{"formula": "AlRh2Mg", "sg": "P4/mmm", "case": "(110) facet, 10.6 Å film", "xc": "r2SCAN+SOC", "DOS within ~0.2 eV of E_F [states/eV per atom]": 0.363}